r2SCAN+D3(BJ) predicts that C12H12S4 (P21/c) (remark: without LO-TO splitting) has a highest optical phonon frequency at Γ of 3116 cm⁻¹.
MACE-MPA-0 (machine-learned potential) gives La3Mg4Lu (P4/mmm) (+2.25% equibiaxial strain in (001)) a mean atomic volume of 30.4 Å³/atom.